Calculated properties

With DFT-PBEsol, we obtain for RbMgCsF4 [I4mm] a static k value of 6.8.

Calculations on rhombohedral Sr2AuO2Br [R-3m] with DFT-PBEsol yield a static k value of 8.5.

With DFT-PBEsol, we obtain for rhombohedral K2H6PbO6 [R-3] (remark: doubtful: it relaxed to a cell whose proportions differ from the given one's by over 8%) a static k value of 8.6.

Calculations on hexagonal CaAlAsO [P63mc] with DFT (r2SCAN) yield a static k value of 11.5.